Simulation summary

With PBE, we obtain for NbC/(AlN)_12/GaN (ε = −2.4%, In at channel plane no. 3) (remark: planes in order from the GaN) a sheet density of 21.8 10¹²/cm², a mean barrier height of 2.12 eV, a least buckling of a nitride plane of 0.61 Å, a depth of the electron gas of 5.96 Å and a subband splitting of 1.17 eV.

With PBE, we obtain for Ti on nitride planes Al·Al·Al·Al·Al·Al on GaN at −2.4% strain, In in channel plane 3 (remark: planes in order from the GaN) a sheet density of 18.1 10¹²/cm², a least buckling of a nitride plane of 0.61 Å, a depth of the electron gas of 5.92 Å and a subband splitting of 1.16 eV.

Calculations on TiN on nitride planes Al·Al·Al·Al·Al·Al·Al·Al·Al on GaN at −2.4% strain, In in channel plane 3 with GGA-PBEsol (remark: planes in order from the GaN) yield a sheet density of 19.1 10¹²/cm², a mean barrier height of 1.94 eV, a least buckling of a nitride plane of 0.60 Å, a depth of the electron gas of 5.76 Å and a subband splitting of 1.18 eV.

With LDA, we obtain for TaC on nitride planes Al·Al·Al·Al·Al·Al·Al·Al·Al·Al·Al on GaN at −2% strain, In in channel plane 2 (remark: planes in order from the GaN) a sheet density of 18.1 10¹²/cm², a least buckling of a nitride plane of 0.58 Å, a depth of the electron gas of 3.48 Å and a subband splitting of 1.05 eV.